First-principles data

## Ge3Si3N8 (P-6), +1.2% biaxial strain in the (0001) plane
PET-OMat-S (machine-learned potential) results
energy relative to the unstrained cell: 4.557 meV/atom
mean in-plane stress, positive in tension: 5.209 GPa

## cubic SrTiO3 (Pm-3m), +0.5% uniaxial strain along [111]
rigid-ion Morse (force field) results
energy relative to the unstrained cell: 0.283 meV/atom
uniaxial stress, positive in tension: 1.501 GPa

## Ru₅Rh (P-3m1), under biaxial strain of +1.2% in the (0001) plane
PET-OMat-S (machine-learned potential) results
energy relative to the unstrained cell: 7.092 meV/atom
mean in-plane stress, positive in tension: 6.503 GPa

## Ge₃Si (C2/m), uniaxial [001] strain of +1%
Tersoff (force field) results
energy relative to the unstrained cell: 0.964 meV/atom
uniaxial stress, positive in tension: 1.410 GPa

## WSSe, atomically thin sheet, biaxial strain ε_∥ = -2%
DFT-PBE results
energy relative to the unstrained cell: 12.61 meV/atom
mean in-plane stress, positive in tension: -3.416 N/m

## NiO (nickel oxide) (R-3m), under biaxial strain of +2% in the (0001) plane
PET-OMat-S (machine-learned potential) results
energy relative to the unstrained cell: 7.068 meV/atom
mean in-plane stress, positive in tension: 6.190 GPa

## Na2TaNbO6 (P4/mmm), -4.5% biaxial strain in the (001) plane, other dimensions held
DFT-PBEsol results
energy relative to the unstrained cell: 95.89 meV/atom
mean in-plane stress, positive in tension: -31.11 GPa

## AlNi (R-3m), under biaxial strain of +1.5% in the (0001) plane
EAM (force field) results
energy relative to the unstrained cell: 4.917 meV/atom
mean in-plane stress, positive in tension: 4.101 GPa

## Be2C (Fm-3m), +0.8% biaxial strain in the (110) plane
SevenNet-l3i5 (machine-learned potential) results
energy relative to the unstrained cell: 1.409 meV/atom
mean in-plane stress, positive in tension: 4.164 GPa

## PtCu₅ (C2/m), +1% uniaxial deformation along [001], cell otherwise fixed
MEAM (force field) results
energy relative to the unstrained cell: 0.846 meV/atom
uniaxial stress, positive in tension: 2.117 GPa

## NaNbO3 (Pna21), +1.5% biaxial strain in the (001) plane
DFT (LDA) results
energy relative to the unstrained cell: 3.172 meV/atom

## Ag₄AlVO₆ (F222), uniaxial [010] strain of +1%
DFT-PBE results
energy relative to the unstrained cell: 0.141 meV/atom
uniaxial stress, positive in tension: 0.518 GPa

## SnSi₇ (Cm), uniaxial [100] strain of +4.5%
DFT-PBEsol results
energy relative to the unstrained cell: 17.33 meV/atom
uniaxial stress, positive in tension: 5.674 GPa

## Bi₂Te (P-3m1), under biaxial strain of -0.75% in the (0001) plane
PBE+D3 results
energy relative to the unstrained cell: 0.376 meV/atom
mean in-plane stress, positive in tension: -0.262 GPa

## NbW₂Mo (Pmmm), under biaxial strain of -1.5% in the (001) plane
PET-OMat-S (machine-learned potential) results
energy relative to the unstrained cell: 9.583 meV/atom
mean in-plane stress, positive in tension: -6.376 GPa

## MgZn₄O₅ (Cm), under biaxial strain of +0.5% in the (100) plane
rigid-ion Morse (force field) results
energy relative to the unstrained cell: 0.317 meV/atom
mean in-plane stress, positive in tension: 0.860 GPa

## Mo₄MnFeB₄ (P4/m), under biaxial strain of +2% in the (001) plane
SevenNet-0 (machine-learned potential) results
energy relative to the unstrained cell: 7.505 meV/atom
mean in-plane stress, positive in tension: 6.059 GPa

## NbMoO₄, atomically thin sheet, biaxial strain ε_∥ = +1.2%
MACE-MPA-0 (machine-learned potential) results
energy relative to the unstrained cell: 5.839 meV/atom
mean in-plane stress, positive in tension: 2.931 N/m

## CdZnO2 (P3m1), -1% biaxial strain in the (0001) plane
DFT-PBEsol results
energy relative to the unstrained cell: 1.369 meV/atom
mean in-plane stress, positive in tension: -1.430 GPa

## GeSiO₄ (C2), +4.5% biaxial (001) strain at constant perpendicular cell length
DFT-PBE results
energy relative to the unstrained cell: 14.59 meV/atom
mean in-plane stress, positive in tension: 3.254 GPa

## Hf₄Sn₂SiGeO₁₆ (P-4m2), +1.6% uniaxial deformation along [110], cell otherwise fixed
DFT-r2SCAN results
remark: doubtful
energy relative to the unstrained cell: 2.222 meV/atom

## Li2GaAlO4 (C2/m), +2% biaxial strain in the (001) plane
DFT-PBE results
energy relative to the unstrained cell: 4.705 meV/atom
mean in-plane stress, positive in tension: 4.368 GPa

## Y₃In₂Al₂GaN₈ (Cm), uniaxial [100] strain of -1.2%
DFT-PBEsol results
energy relative to the unstrained cell: 1.501 meV/atom
uniaxial stress, positive in tension: -3.397 GPa

## Hf₂V (P-3m1), under biaxial strain of +2% in the (0001) plane
SevenNet-0 (machine-learned potential) results
remark: doubtful: it relaxed to a cell whose proportions differ from the given one's by over 8%
energy relative to the unstrained cell: 7.683 meV/atom
mean in-plane stress, positive in tension: 2.946 GPa

## Ag₃In (P-3m1), +2.4% biaxial (0001) strain at constant perpendicular cell length
PET-OMat-S (machine-learned potential) results
energy relative to the unstrained cell: 10.69 meV/atom
mean in-plane stress, positive in tension: 3.316 GPa

## wurtzite indium antimonide, under biaxial strain of +1.2% in the (11-20) plane
DFT-PBE results
energy relative to the unstrained cell: 1.728 meV/atom
mean in-plane stress, positive in tension: 0.867 GPa

## rock-salt scandium monoselenide (Fm-3m), uniaxial [111] strain of +0.8%
MACE-MPA-0 (machine-learned potential) results
energy relative to the unstrained cell: 0.226 meV/atom
uniaxial stress, positive in tension: 0.448 GPa

## BaZnF₄ (barium zinc fluoride) (Cmc2₁), uniaxial [100] strain of +1%
CHGNet 0.3.0 (machine-learned potential) results
energy relative to the unstrained cell: 0.353 meV/atom
uniaxial stress, positive in tension: 0.704 GPa

## InAs (indium arsenide), uniaxial [111] strain of -1%
PET-MAD-S 1.6+D3(BJ) (machine-learned potential) results
energy relative to the unstrained cell: 0.674 meV/atom
uniaxial stress, positive in tension: -0.795 GPa

## CdHgS2 (R3m), +2.4% biaxial strain in the (0001) plane
DFT-r2SCAN results
energy relative to the unstrained cell: 8.518 meV/atom
mean in-plane stress, positive in tension: 2.279 GPa

## NbP (niobium phosphide) (I4₁md), under biaxial strain of +1.5% in the (100) plane
PET-MAD-S 1.6 (machine-learned potential) results
energy relative to the unstrained cell: 6.269 meV/atom
mean in-plane stress, positive in tension: 4.115 GPa

## PtPdSi₂ (Pmn2₁), under biaxial strain of +1.6% in the (100) plane
MACE-MPA-0 (machine-learned potential) results
energy relative to the unstrained cell: 4.673 meV/atom
mean in-plane stress, positive in tension: 3.095 GPa